According to HSE06@PBE, AlPSe4 [I222] has a calculated E<sub>g</sub> (direct) of 2.216 eV.

According to PBEsol, Al<sub>3</sub>AsSb<sub>2</sub> [P3m1, #156] ((10-10) in-plane biaxial strain of -3%) (remark: doubtful: the gap is so narrow that the bands may be inverted) has a directional harmonic mean hole mass ⟨1/m<sub>h</sub>*⟩⁻¹ of 0.190 m₀.

According to PET-OMat-S (machine-learned potential), Ti<sub>3</sub>TaNb<sub>4</sub>Ru<sub>8</sub> [P4mm, #99] (under 8 GPa) has a volume per atom of 15 Å^3/atom.

At the PBE level, CaBi<sub>2</sub>SnO<sub>6</sub> [R-3, #148] shows an electron effective mass of 0.57 m₀.

According to PBEsol, InGaAs<sub>2</sub> [R-3m, #166] has a volume per atom of 21 Å^3/atom.

According to SCAN, HfZr<sub>2</sub>TiN<sub>4</sub> [Pmm2, #25] (under biaxial strain of +2% in the (001) plane, other dimensions fixed) (remark: doubtful: the k-mesh, or the interpolation on it, may be too coarse) has an electronic DOS in a window of about ±0.2 eV centered on the Fermi energy of 0.303 states/eV per atom.

At the PBE level, 2H-CuGaO<sub>2</sub> [P6<sub>3</sub>/mmc, #194] ((0001) in-plane biaxial strain of +0.8%) shows a wavenumber of the lowest-lying optical phonon at the Brillouin zone centre (negative if imaginary) of 50.53 cm-1.

According to PBEsol, NiCo2Se4 [Fd-3m] (-1% biaxial strain in the (001) plane) has a D<sub>calc</sub> of 7.202 g/cm^3, a mean nearest-neighbour distance of 2.272 Å, a shortest Ni–X distance (X in the first shell) of 2.247 Å, a distance from nickel to the furthest atom in its first coordination sphere of 2.247 Å and an out-of-plane strain normal to (001) of 0.919 %.